First-principles data

Within HSE06-D3//r2SCAN+rVV10, the CO/α-Al<sub>2</sub>O<sub>3</sub>(0001) adsorption system, bare surface (associative (non-dissociative) adsorption at 0.73 nm⁻²) is found to have an adsorption energy E<sub>ads</sub> (negative = exothermic) of -0.73 eV. Ru(C2H5)Cp(CO)2 adsorbed on Ru(10-11) was studied in optB88-vdW//rev-vdW-DF2 (remark: the same calculation in rev-vdW-DF2 missed its lab check; some starts fell apart, so it may be short-lived), where its E<sub>ads</sub> (negative if bound) equals -3.17 eV and its ΔE<sub>form</sub> (ref. Ru(s), CH<sub>4</sub>(g), H<sub>2</sub>O(g), H<sub>2</sub>(g)) equals 7.78 eV. MoCl5 adsorbed on Si(111), with one H on each top Si atom (coverage 0.87 per nm², intact) was studied in RPBE-D3//r2SCAN+rVV10 (remark: not checked against measurements; the gap nearly closes, so it's sensitive to the cell and method), where its adsorption energy E<sub>ads</sub> (negative = exothermic) equals -0.56 eV. the CO<sub>2</sub> adsorbate on Rh(111) was studied in r2SCAN+rVV10//rev-vdW-DF2 (remark: the same calculation in rev-vdW-DF2 missed its lab check; the slab's lower magnetic state isn't used), where its E<sub>ads</sub> (negative if bound) equals -0.27 eV and its formation energy relative to H<sub>2</sub>O(g), CH<sub>4</sub>(g) and H<sub>2</sub>(g) equals 2.06 eV. Within RPA+rSE@PBEsol//r2SCAN+rVV10, SiCl<sub>4</sub> adsorbed on fluorinated rutile TiO<sub>2</sub>(110) with 5.2 terminal and 5.2 bridging F per nm² (associative (non-dissociative) adsorption at 0.87 nm⁻²) (remark: not checked against measurements; depends on the slab's thickness; the surface is metastable, as it has a lower form) is found to have an adsorption energy E<sub>ads</sub> (negative = exothermic) of -0.39 eV. Mn(MeCp)(CO)3 adsorbed on α-cristobalite SiO2(101) with 4.9 single silanols per nm² (associative (non-dissociative) adsorption at 0.61 nm⁻²) was studied in ωB97M-V//r2SCAN+rVV10 (remark: the same calculation in r2SCAN+rVV10 missed its lab check), where its adsorption energy E<sub>ads</sub> (negative = exothermic) equals -0.75 eV. Within HSE06-D3//r2SCAN+rVV10, SiMe3Cl adsorbed on β-Si3N4(0001) with 6.0 OH and 6.0 NH per nm² (associative (non-dissociative) adsorption at 0.67 nm⁻²) (remark: not checked against measurements; the surface is metastable, as it has a lower form) is found to have an adsorption energy E<sub>ads</sub> (negative = exothermic) of -0.51 eV. NH3 adsorbed on Si-terminated Mo5Si3(110) was studied in rev-vdW-DF2 (remark: this method missed its lab check), where its E<sub>ads</sub> (negative if bound) equals -0.92 eV. Within rev-vdW-DF2//r2SCAN+rVV10, atomic H adsorbed on fluorinated rutile SnO2(110), with 4.7 terminal F and 4.7 bridging F per nm² (surface coverage 0.78 /nm²) (remark: not checked against measurements; a self-trapped state could be lower; the gap nearly closes, so it's sensitive to the cell and method; depends on the slab's thickness) is found to have an adsorption energy E<sub>ads</sub> (negative = exothermic) of -3.44 eV and a ΔE<sub>ads</sub> relative to ½ H<sub>2</sub>(g) of -1.01 eV. Within rev-vdW-DF2, NbCl<sub>3</sub> on Si-terminated NbSi<sub>2</sub>(10-12) (remark: this method missed its lab check; the surface itself rearranges) is found to have an E<sub>ads</sub> (negative if bound) of -4.36 eV and a formation energy relative to Nb(s), HCl(g) and H<sub>2</sub>(g) of -4.59 eV. CO2 adsorbed on Al/Ni-terminated NiAl(110) was studied in rev-vdW-DF2 (remark: this method missed its lab check), where its E<sub>ads</sub> (negative if bound) equals -0.70 eV and its formation energy relative to H<sub>2</sub>O(g), CH<sub>4</sub>(g) and H<sub>2</sub>(g) equals 1.28 eV. EtOH adsorbed on hydroxylated monoclinic ZrO2(-111), with 4.5 bridging OH per nm² (associative (non-dissociative) adsorption at 0.75 nm⁻²) was studied in HSE06-D3//r2SCAN+rVV10 (remark: not checked against measurements; a bond of the surface opens), where its adsorption energy E<sub>ads</sub> (negative = exothermic) equals -1.44 eV. CH3F adsorbed on bare CoSi2(111), ending in a Si-Co-Si trilayer (coverage 0.91 per nm², intact) was studied in r2SCAN+rVV10 (remark: not checked against measurements), where its adsorption energy E<sub>ads</sub> (negative = exothermic) equals -0.20 eV. AlMe2Cl adsorbed on bare bixbyite Y2O3(111) (coverage 0.52 per nm², intact) was studied in RPA+rSE@PBEsol//r2SCAN+rVV10 (remark: not checked against measurements; partly dissociated, with a bond stretched by over 18%; counts from the monomer, though the vapour can be largely dimers), where its adsorption energy E<sub>ads</sub> (negative = exothermic) equals -3.45 eV. SiMe3Cl adsorbed on fluorinated β-Ga2O3(010), with 2.9 terminal F and 8.7 bridging F per nm² (associative (non-dissociative) adsorption at 0.73 nm⁻²) was studied in r2SCAN+rVV10 (remark: not checked against measurements; the surface is metastable, as it has a lower form; at best metastable, as a reacted form is lower in r2SCAN+rVV10), where its adsorption energy E<sub>ads</sub> (negative = exothermic) equals -1.06 eV. Cu(acac)2 on Cu(111) (acac: acetylacetonate) was studied in optB88-vdW//rev-vdW-DF2 (remark: the same calculation in rev-vdW-DF2 missed its lab check), where its E<sub>ads</sub> (negative if bound) equals -1.80 eV and its ΔE<sub>form</sub> (ref. Cu(s), CH<sub>4</sub>(g), H<sub>2</sub>O(g), H<sub>2</sub>(g)) equals 9.72 eV.